{"compound": "isolated neutral He–Xe atom pair", "system": "lowest state found, referenced to the free atoms", "method": "scalar-relativistic ωB97M-V", "remark": "the same calculation in r2SCAN missed its lab check on noble gases' repulsion below 80 eV", "interaction energy ΔE_int at 0.8 Å [eV]": 69.98, "interaction energy ΔE_int at 0.9 Å [eV]": 47.10, "interaction energy ΔE_int at 1 Å [eV]": 33.06, "interaction energy ΔE_int at 1.1 Å [eV]": 24.06, "interaction energy ΔE_int at 1.2 Å [eV]": 17.91, "interaction energy ΔE_int at 1.3 Å [eV]": 13.45}
{"compound": "GaMe3 adsorbed on α-cristobalite SiO2(101) with 4.9 single silanols per nm²", "system": "molecular adsorption, coverage 0.61 nm⁻²", "method": "r²SCAN+rVV10", "remark": "this method missed its lab check", "binding energy to the surface (negative if bound) [eV]": -0.81}
{"compound": "HfPdSi", "space_group": "Pnma", "system": "r2SCAN cell and atomic positions, with c > a > b", "method": "hybrid DFT (HSE06)", "remark": "its Fermi surface is small, so slight doping could change this greatly", "G/A (ballistic) across (111) [×10¹⁵ S/m²]": 0.0477}
{"compound": "the gas-phase dissociative electron attachment e⁻ + TiHCl2 → TiHCl + Cl⁻", "method": "CCSD(T)//ωB97X-D3(BJ)", "remark": "not checked against measurements", "minimum energy thermochemically required for the reaction at 0 K [eV]": 1.25}
{"compound": "HCN* dissociation to CH* + N* on the CoSi(100) surface exposing both Co and Si", "method": "harmonic transition-state theory on rev-vdW-DF2", "remark": "this method missed its lab check on barriers", "log10(kf/s⁻¹) at 200 °C": -0.8, "log10(kf/s⁻¹) at 300 °C": 1.5, "log10(kf/s⁻¹) at 400 °C": 3.2, "300 °C reverse rate constant per site at unit coverages, log10(k/s⁻¹)": 2.8, "log10 of the reactive sticking coefficient at 300 °C": -4.3}
{"compound": "the gas-phase reaction SiH2(C2H4) → SiH2 + C2H4", "method": "a collision-limit estimate on r²SCAN-D4//PBE0-D3(BJ)", "remark": "not checked against measurements", "upper limit of log10 k∞ (k∞ in s⁻¹) at 200 °C": -6.0, "upper limit of log10 k∞ (k∞ in s⁻¹) at 300 °C": -1.8, "upper limit of log10 k∞ (k∞ in s⁻¹) at 400 °C": 1.1}
{"compound": "fcc Cu Σ9 (221)[1-10] symmetrical tilt grain boundary containing Ru", "system": "on Cu sites, solute coverage 1.3 atoms/nm²", "method": "LAK + Landauer transport", "remark": "the same calculation in r2SCAN missed its lab check on pure metals' clean boundaries; the solute hardly binds there; the solute's site lies off the boundary plane; may not be converged", "excess specific resistance relative to the clean boundary [fΩ m²]": 0.17, "ASR (area-specific resistance) [fΩ m²]": 0.425, "1 − T̄ (T̄ = mean electron transmission probability) [%]": 32.6, "conductance per area from the Landauer formula [×10¹⁵ S/m²]": 0.7668}
{"compound": "gas-phase reaction Pt(CO)3(SMe2) → Pt(CO)2(SMe2) + CO", "method": "PBE0-D3(BJ)", "Pt-L bond length in the reactant (L = leaving ligand, bound through C) [Å]": 1.925, "Σ(Wiberg-Mayer bond orders) to the leaving ligand": 0.77, "relaxed force constant of the bond that breaks [N/m]": 243, "q_Bader(LG), reactant (LG = leaving group) [e]": -0.14, "ΔE_elec for dissociation into unrelaxed fragments [kJ mol⁻¹]": 178}
{"compound": "cobalt substituted on the Al sublattice at the symmetric (112)[1-10] tilt grain boundary in θ-CuAl2", "system": "number of solute atoms per unit GB area = 1.21 nm⁻²", "method": "DFT-PBEsol", "remark": "not checked against measurements; may include another fault beside the boundary; a lower structure may exist; a lower, rearranged form isn't counted", "segregation energy at the most favourable site relative to the corresponding bulk CuAl2 site, negative if bound [eV]": -1.36}
{"compound": "pseudomorphic In0.5Al0.5As layer on an In0.5Ga0.5As(001) substrate", "system": "As atom (bonded to 1 Al at 2.48 Å, 1 Ga at 2.49 Å and 2 In at 2.62 Å; 0.7 Å into the In0.5Ga0.5As from the interface) in a stack", "method": "r²SCAN ΔSCF on HSE06 geometries", "remark": "atoms' shifts narrowly missed their lab check; one small model of the interface; the alloy is an ordered stand-in", "As 3d CLS vs. mean BE inside In0.5Ga0.5As [eV]": -0.04}
{"compound": "a-InGaZnO4 obtained at a quenching rate of 270 K ps⁻¹", "system": "O atom (neighbours Ga at 1.91 Å (which has 4 O), Ga at 1.94 Å (5 O), In at 2.17 Å (4 O); 3.69 Å from the defect) at interstitial H (charge -1; as H on metal; nearest metals In at 1.8 Å, Zn at 2.1 Å, In at 2.8 Å, Ga at 3.1 Å and Zn at 3.3 Å)", "method": "HSE06 ΔSCF on r²SCAN geometries", "remark": "not checked against measurements; a learned potential made the glass; usually not the lowest form at this charge; includes a lasting rearrangement of the glass; without the cell's charged background, about 0.2 eV higher per unit of positive charge", "XPS chemical shift ΔEb of the O 1s level relative to its mean in the defect-free film [eV]": 0.02}
{"compound": "InP", "system": "V_P, q = +3, without phonon-carrier scattering", "method": "PBEsol (partly with r²SCAN force constants) + T-matrix and Boltzmann transport", "remark": "the same calculation in r2SCAN missed its lab check on dopants that give free carriers; the defect's scattering is probably a little low; a lower structure may have been missed; this charge state may not be the stable one", "defect concentration giving ΔκL/κL,0 = −10% at 300 K [per cm³]": 5.8e+17, "defect concentration giving ΔκL/κL,0 = −50% at 300 K [per cm³]": 1.4e+19}
{"compound": "amorphous HfO2 with 6.7 OH/nm²", "system": "(cyclopentadienyl)tris(dimethylamido)hafnium adsorbed on a full inhibitor layer of methanesulfonic acid (bound by MeSO3H + OH* → CH3SO3* + H2O; 4.2 per nm²), less one molecule per cell,, A = 1.19 nm², P = 10 Pa", "method": "transition-state theory on r²SCAN+rVV10", "remark": "not checked against measurements; one patch of a glass that a learned potential made; the reference layer relaxed to a lower form; with estimated vibrations", "log10 θeq of the intact molecule at 250 °C, neglecting reactions": -7.2}
{"compound": "H atom transfer from adsorbed CHOH to the Si-terminated CoSi2(111) surface, leaving COH*", "method": "RPBE//rev-vdW-DF2", "barrier height from the adsorbed reactant to the transition state [eV]": 1.20}
{"compound": "Nb3B4", "space_group": "Immm", "system": "r2SCAN-optimized geometry with lattice parameters a < b < c", "method": "PBEsol + Boltzmann transport with a constant mean free path", "remark": "the same calculation in r2SCAN missed its lab check", "ordinary RH (B ∥ a, B → 0, 295 K) [×10⁻¹⁰ m³/C]": -2.51, "ordinary low-field Hall coefficient RH for B ∥ b at 295 K (negative for electrons) [×10⁻¹⁰ m³/C]": -0.176, "low-field ordinary RH (295 K, H ∥ c) [×10⁻¹⁰ m³/C]": -1.26, "295 K ordinary Hall coeff. (low field, avg. over directions, − for electrons, + for holes) [×10⁻¹⁰ m³/C]": -1.32}
{"compound": "Pca2₁ Hf0.75Zr0.25O2 with 6.25% Sc on cation sites, compensated by vacancies on 1.56% of O sites", "system": "0 GPa, Hf23Zr7Sc2O63 quasirandom supercell, single configuration, single domain, 1-axis on the long axis, 3-axis on the polarization vector as defined from cubic fluorite", "method": "DFT-PBEsol", "remark": "not checked against measurements", "piezoelectric stress constant e33 [C m⁻²]": -1.22, "piezoelectric stress constant e31 [C m⁻²]": -1.31, "piezoelectric stress constant e32 [C m⁻²]": -1.37, "piezoelectric stress constant e15 [C m⁻²]": -0.20, "piezoelectric stress constant e24 [C m⁻²]": 0.68}
{"compound": "wurtzite BeO", "space_group": "P63mc", "system": "Ga on Be's site", "method": "DFT (r2SCAN)", "distance between Ga and its nearest neighbor O in the +1 charge state [Å]": 1.81, "off-centre displacement of the Ga atom at charge +1 [Å]": 0.03, "distance between Ga and its nearest neighbor O in the -1 charge state [Å]": 2.02, "off-centre displacement of the Ga atom at charge -1 [Å]": 0.13, "distance between Ga and its nearest neighbor O in the -3 charge state [Å]": 2.05, "off-centre displacement of the Ga atom at charge -3 [Å]": 0.32}
{"compound": "HfZrO4", "space_group": "Pc", "system": "interstitial H, net spin 0 μB at charge +1 and 1 μB at charge 0", "method": "DFT (r2SCAN)", "remark": "one charge is never the lowest (negative U)", "configuration coordinate displacement ΔQ for the +1/0 transition [amu^½ Å]": 1.94, "largest single-atom relaxation between charge states +1 and 0 [Å]": 0.43}
{"compound": "GaN", "system": "Ga-site vacancy next to Si incorporated on the Ga sublattice, charge 0, spin 1, about C1 symmetry, nucleus: N with 3 Ga at 1.92 to 1.93 Å, with the most spin", "method": "hybrid DFT (HSE06)", "remark": "the ground state is unsure", "isotropic ¹⁴N hfcc [MHz]": 18.2, "axial part b of the ¹⁴N hyperfine interaction (A∥ = a_iso + 2b) [MHz]": 19.2, "¹⁴N quadrupole coupling constant e²qQ/h [MHz]": 4.22, "electric field gradient asymmetry parameter": 0.04, "site spin magnetisation (Voronoi-cell integration) [electrons]": 0.850, "s contribution to the site's PAW-sphere spin magnetisation [electrons]": 0.024}
{"compound": "SrMgPt", "space_group": "Pnma", "system": "axes b < a < c", "method": "DFT (r2SCAN)", "lattice parameter a [Å]": 7.577, "length of lattice vector b [Å]": 4.420, "cell length c [Å]": 8.607}
{"compound": "H-covered In0.5Ga0.5P(001)-2×2", "system": "band of the P-P stretch of PH2 bonded to P (mixed with the motion of the slab's own bonds; one mode per cell) at the reacting site after the step PH3(g) + H* → PH2* + H2(g) (at a surface P atom; with one H on each dimer), simulation cell of 1.3 nm²", "method": "r²SCAN+rVV10", "remark": "the product may have lower forms", "bond length averaged over the stretching bonds [Å]": 2.186, "longitudinal interatomic force constant (Cartesian IFC) of the bond [eV/Å²]": 9.8, "share of the assigned vibration in the band [%]": 77}
{"compound": "gas-phase reaction HfCl2(OH)2 → HfCl(OH)2 + Cl", "method": "PBE0-D3(BJ)", "Hf-L bond length in the reactant (L = leaving ligand, bound through Cl) [Å]": 2.341, "Σ(Wiberg-Mayer bond orders) to the leaving ligand": 0.96, "relaxed force constant of the bond that breaks [N/m]": 234, "q_Bader(LG), reactant (LG = leaving group) [e]": -0.66, "ΔE_elec for dissociation into unrelaxed fragments [kJ mol⁻¹]": 535}
{"compound": "amorphous In-Ga-Zn oxide (In:Ga:Zn = 1:1:2)", "system": "Ga atom (bonded to 4 O; 3.69 Å from the defect) at interstitial H (charge +1; as a hydroxyl; nearest metals Zn at 2.3 Å, Zn at 2.6 Å, Zn at 2.6 Å, In at 2.7 Å and In at 2.8 Å)", "method": "DFT (r2SCAN)", "remark": "not checked against measurements; a learned potential made the glass; without the cell's charged background, about 0.2 eV higher per unit of positive charge; with the core hole its sign may differ", "initial-state contribution to the Ga 1s binding energy shift from the average over Ga atoms in the defect-free film [eV]": 0.15, "initial-state chemical shift of the Ga 1s XPS binding energy from the same atom's defect-free value [eV]": 0.03}
{"compound": "reaction Mo(PhEt)2* → Mo(cyclo[C(CHCH3)CHCHCHCHCH])(PhEt)* + H* on Mo(110) precovered with 4.6 H per nm²", "system": "1.75 nm² cell, PhEt: ethylbenzene", "method": "rev-vdW-DF2", "remark": "this method missed its lab check on clean surfaces' barriers", "barrier height from the adsorbed reactant to the transition state [eV]": 0.23, "change in transition-state energy from the clean surface, with both energies relative to the gas [eV]": 0.10}
{"compound": "4-hydroxypent-3-en-2-one (acetylacetone enol) adsorbed on the bare RuO2 (110) facet", "system": "molecular adsorption, coverage 0.85 nm⁻²", "method": "r²SCAN+rVV10", "remark": "the slab's magnetism is unchecked; the slab's magnetism is probably much exaggerated; at best metastable, as a reacted form is lower in r2SCAN+rVV10", "shortest bond from adsorbate O to surface Ru [Å]": 2.08, "shortest bond from adsorbate C to surface O [Å]": 1.36, "largest adsorption-induced change in C-C bond length [Å]": 0.258, "maximum adsorption-induced C–O bond length change [Å]": 0.190, "maximum adsorption-induced O–H bond length change [Å]": -0.069}
{"compound": "initially bare Si(100), with buckled dimers (p(2×2)), then modified (added HBr: 3.4 per nm²)", "system": "recoil ejection of Br from the surface, kick along the outward normal to the Br atom, which has 1 Br-Si bond to the surface and is outermost, 1.18 nm² cell at 0 K", "method": "DFT (r2SCAN)", "remark": "this method missed its lab check on differences between elements' cohesive energies", "neutral Br removal energy at frozen geometry [eV]": 3.65}
{"compound": "a-In–Ga–Zn–O with cation ratio In:Ga:Zn = 3:1:1", "system": "O atom (bonded to 2 In and 2 Zn; 2.56 Å from the defect) at interstitial H (charge -1; as H on metal; nearest metals In at 1.9 Å, In at 1.9 Å, Ga at 2.7 Å, Zn at 3.0 Å and Zn at 3.0 Å)", "method": "DFT (r2SCAN)", "remark": "not checked against measurements; a learned potential made the glass; usually not the lowest form at this charge; includes a lasting rearrangement of the glass; without the cell's charged background, about 0.2 eV higher per unit of positive charge; with the core hole its sign may differ", "initial-state contribution to the O 1s binding energy shift from the average over O atoms in the defect-free film [eV]": 0.20, "initial-state chemical shift of the O 1s XPS binding energy from the same atom's defect-free value [eV]": -0.34}
{"compound": "Al/Ta co-substituted rutile TiO2 (1 Al and 1 Ta per 8 f.u., each replacing one Ti)", "system": "lowest-energy configuration found, (101) film coherently strained to IrO2, space group P1", "method": "r²SCAN+rVV10", "remark": "not checked against measurements; for one orientation of the dopants", "fractional contribution of oxygen to the valence band edge": 0.98, "fractional contribution of titanium to the conduction band edge": 0.89, "fractional contribution of oxygen to the conduction band edge": 0.06, "fractional contribution of tantalum to the conduction band edge": 0.05}
{"compound": "gaseous TaCl5(OH2)⁺", "system": "doublet, cation of: aquapentachlorotantalum", "method": "ωB97X-D3(BJ)", "maximum Cl-Ta-O angle [°]": 175}
{"compound": "beta-Si3N4", "system": "interstitial O atom next to C incorporated on the N sublattice, charge 0, spin 1/2, on the N site with 3 Si at a mean 1.74 Å, about Cs symmetry, nucleus: Si with 3 N at 1.71 to 1.74 Å and 1 C at 1.85 Å, 2.4 Å from the atom with the most spin", "method": "hybrid DFT (HSE06)", "remark": "the isotropic part lacks core polarization", "²⁹Si HFC Axx (principal value of smallest magnitude) [MHz]": 4.34, "²⁹Si hyperfine parameter A2 (principal values ordered by magnitude) [MHz]": 5.60, "largest-magnitude principal component of A(²⁹Si) [MHz]": 7.15}
{"compound": "reaction Ti(CH3CH(CH3)O)(CH3C(CH3)O)* → Ti(CH3CH(CH3)O)* + CH3C(CH3)O* on Al-terminated Al3Ti(110)", "method": "harmonic transition-state theory on r²SCAN+rVV10//rev-vdW-DF2", "remark": "the same calculation in rev-vdW-DF2 missed its lab check on barriers; may include the slab's own magnetism; the program warned about an electronic state; the saddle has no imaginary mode on a rigid slab", "log10(kf/s⁻¹) at 200 °C": -1.9, "log10(kf/s⁻¹) at 300 °C": 0.7, "log10(kf/s⁻¹) at 400 °C": 2.5}
{"compound": "the reaction CH3C(O)CHC(CH2)O* → CH2C(O)CHC(CH2)O* + H* on Ru(10-11)", "method": "RPBE//rev-vdW-DF2", "barrier height from the adsorbed reactant to the transition state [eV]": 0.44}